Computed values

At the PBEsol ΔSCF on r2SCAN+rVV10 geometries level, a surface Ti atom (bonded to 3 O, and to O of the adsorbate; 0.6 Å above the adsorbate-free surface's top heavy atom) beside adsorbed atomic O on O/TiN(111) (1 ML in bulk-continuation N sites, 1/3 of the O present as OH) (adsorbed at an areal density of 1.08/nm²) (remark: its lab check passed, but had no case like this; an idealized termination; its calibration, in a metal, may not carry over; a bond of the surface opens) shows a BE(Ti 2p3/2) relative to the Fermi edge with single-line experimental calibration of 455.94 eV.

According to HSE06 + transition-state theory with r2SCAN prefactors, H_i in a-In-Ga-Zn-O (In:Ga:Zn = 1:1:2) (remark: a learned potential made the glass; the activation energy is too high, to judge by measurements) has a σ(E$_a$) of the defect diffusivity across samples, q = +1, T = 100–400 °C of 0.17 eV.

According to HSE06-D3(BJ)//r2SCAN+rVV10, the reaction O-[C5H13O2Si]* + Mo(NtBu)2(NMe2)2 → O-Mo(NtBu)2(NMe2)* + [C5H13O2Si]NMe2 (Mo(NtBu)2(NMe2)2 = bis(tert-butylimido)bis(dimethylamido)molybdenum) at a full inhibitor layer of trimethoxy(propyl)silane (bound by Si(nPr)(OMe)3 + H* → SiC5H13O2* + CH4O; 2.8 per nm²), less one molecule per cell, on OH-terminated amorphous SiO$_2$ (4.1 OH nm⁻²) (1.45 nm² supercell) (remark: not checked against measurements; an unconfirmed saddle; one patch of a glass that a learned potential made; the slab has a lower form) has a ΔE$_{TS}$ (vs. separated reactants) of 1.61 eV and a ΔE‡ (from the adsorbed state) of 2.61 eV.

At the HSE06 on r2SCAN geometries level, an O atom (neighbours Ga at 1.83 Å (which has 3 O), Zn at 1.88 Å (5 O), In at 2.25 Å (6 O); 2.89 Å from the defect) at an O vacancy (charge +1; the missing O was bonded to 2 Ga and 1 Zn; nearest metals Ga at 1.7 Å, Ga at 1.7 Å, Zn at 2.6 Å, Ga at 3.3 Å and Zn at 3.5 Å) in In-Ga-Zn oxide (amorphous, 1:3:2 metal atomic ratio) (remark: not checked against measurements; a learned potential made the glass; this form is never the stable one in HSE06) shows an isotropic component of the ¹⁷O hyperfine tensor of -31.2 MHz, a principal ¹⁷O hyperfine coupling constant of smallest magnitude of -21.5 MHz, a ¹⁷O hyperfine tensor eigenvalue of second-largest magnitude of -22.2 MHz and an oxygen-17 principal hyperfine parameter A of largest magnitude of -49.9 MHz.

According to transition-state theory on ωB97M-V//r2SCAN+rVV10, the reaction [C4H12NSi]* + Hf(NMe2)4 → NMe2* + [C4H12NSi]Hf(NMe2)3* (Hf(NMe2)4 = tetrakis(dimethylamido)hafnium) at a full inhibitor layer of (dimethylamino)trimethylsilane (bound by SiMe3(NMe2) → SiC4H12N* + CH3*; 0.9 per nm²) on clean amorphous Al$_2$O$_3$ (1.11 nm² slab cell, gas phase at 10 Pa) (remark: not checked against measurements; a higher saddle may lie on the way; an unconfirmed saddle; one patch of a glass that a learned potential made; with estimated vibrations) has an Arrhenius activation energy at 250 °C, relative to the adsorbed state of 1.11 eV, a log10 of the rate constant from the adsorbed state in s⁻¹ at 250 °C of 0.0, a lg(k$_{rev}$/s⁻¹), T = 250 °C of 1.4 and a log10 of the forward turnover frequency in s⁻¹ at 250 °C, neglecting the reverse reaction of -4.1.

At the PBEsol + Boltzmann transport level, Y-terminated YSi(010) surface, CrB structure type, atomically flat and clean (cleavage plane chosen to leave the surface layer 0.68 Å above the adjacent (Si) layer, primitive (1×1) cell) (remark: the same calculation in r2SCAN missed its lab check on pure metals) shows a fraction of drift momentum lost in surface scattering, 1 - p (0 if specular) of 0.073, a one surface's contribution to (ρ − ρ$_0$)d in a thick film, averaged over all current directions of 3.76 μΩ cm nm, a dρ/d(1/t) per surface in the thick-film limit, J ∥ [001] of 1.39 μΩ cm nm, a dρ/d(1/t) per surface in the thick-film limit, J ∥ [100] of 6.13 μΩ cm nm, a fraction of drift momentum lost in electron scattering, 1 - p, before relaxation (0 if specular) of 0.071 and a Δρ·d per surface, thick-film limit, p = 0 of 51.20 μΩ cm nm.

At the r2SCAN-D4//ωB97X-D3(BJ) level, the loss of SiH$_3$O from BCl$_2$(OSiH$_3$) to give BCl$_2$ in the gas phase (remark: not checked against measurements) shows a bond dissociation energy at 0 K of 6.05 eV.

At the r2SCAN level, Ge replacing Zn, plus added H, near the interface of an amorphous HfO$_2$ layer on amorphous InGaZn$_4$O$_7$ (2.3 angstroms inside the InGaZn$_4$O$_7$ (amorphous) from interface 1) (remark: one site in one model; not checked against measurements) shows a passivation reaction energy referenced to H$_2$ molecules, with the Fermi level at mid-gap of amorphous InGaZn$_4$O$_7$ (negative = exothermic) of -1.64 eV.

At the TASK level, Ta$_2$Si (I4/mcm) (remark: not checked against measurements) shows a product of bulk resistivity and electron mean free path for current along a, with constant mean free path of 17.5 ×10⁻¹⁶ Ω m², a product of bulk resistivity and electron mean free path for current along c, with constant mean free path of 13.5 ×10⁻¹⁶ Ω m² and a direction-averaged ρ₀λ product (constant mean free path approximation) of 15.9 ×10⁻¹⁶ Ω m².

At the binary-encounter-Bethe (BEB) theory on Hartree-Fock orbitals with an ωB97M-V threshold level, gaseous SiEtCl3 (name: trichloro(ethyl)silane) (remark: not checked against measurements) shows a 100 eV total electron ionisation (EI) cross-section of 16.1 Å², a 200 eV total electron ionisation (EI) cross-section of 12.6 Å², a 500 eV total electron ionisation (EI) cross-section of 7.25 Å² and a 1000 eV total electron ionisation (EI) cross-section of 4.36 Å².

At the r2SCAN level, polar orthorhombic (Pca21) HfO2 with La on 12.5% of the cation sites and compensating vacancies on 3.12% of the O sites (stress-free, one quasi-random Hf28La4O62 cell, uniform polarization reversal with oxygen crossing the cation planes, through Pbcm) (remark: not checked against measurements; includes an atom's hop to another site) shows a ΔE$_{sw}$ (switching barrier) of 188.6 meV per formula unit, an E$_{reversed}$ − E$_{initial}$ (dopants fixed in place) of 51.6 meV per formula unit and a half the switched polarization along c of 74.9 μC/cm2.

According to PBEsol, Cu substituting for Mo at a ⟨100⟩ edge dislocation in Mo (Im$\bar{3}$m) (b = ⟨100⟩, line direction ⟨011⟩, slip plane (011), defect spacing of 8.9 Å along the line) has a d$_{NN}$(Cu) at the dislocation core of 2.51 Å, a Löwdin Q(Cu), core site of 0.62 e, a lowest-energy site to core center distance of 1.7 Å and an excess Voronoi volume of its most stable site in the clean dislocation core of -6.2 %.